Calculated properties

[r2SCAN+D3(BJ)+SOC] C20H16Br2 (space group P-1), P = 1.5 GPa (remark: doubtful): hole eff. mass (directional harmonic avg.) = 3.117 m_e
[r2SCAN meta-GGA] AgPbSeF (space group P4/nmm), (001) plane strained biaxially by +1%: hole eff. mass (directional harmonic avg.) = 0.606 m_e, E_strained − E_unstrained = 0.920 meV/atom, average in-plane normal stress (+ tensile, − compressive) = 0.803 GPa
[r2SCAN+D4] UBi2O6 (space group P-3m1): hole eff. mass (directional harmonic avg.) = 1.382 m_e
[r2SCAN meta-GGA] SbCr2AlO6 (space group R3) (remark: doubtful): hole eff. mass (directional harmonic avg.) = 2.034 m_e
[SCAN] Y2Si2O7 (space group Fd-3m), +1% uniaxial strain along [110] (remark: doubtful): hole eff. mass (directional harmonic avg.) = 1.504 m_e
[rVV10] C2H10N2OSe3W (space group P21/c): hole eff. mass (directional harmonic avg.) = 2.952 m_e, G_VRH = 8.67 GPa, VRH-averaged elastic modulus E = 22.74 GPa, polycrystalline Poisson's ratio ν (Hill average) = 0.311, longitudinal sound velocity vl (polycrystalline) = 3.002 km/s
[r2SCAN meta-GGA] orthorhombic MgSiN2 (space group Pna21): hole eff. mass (directional harmonic avg.) = 1.405 m_e, median optical excitation energy = 9.880 eV
[MS-PBEl] Al8C2S7O (space group Cm), (010) plane strained biaxially by -1.5%: hole eff. mass (directional harmonic avg.) = 1.325 m_e, E_strained − E_unstrained = 3.200 meV/atom, average in-plane normal stress (+ tensile, − compressive) = -1.748 GPa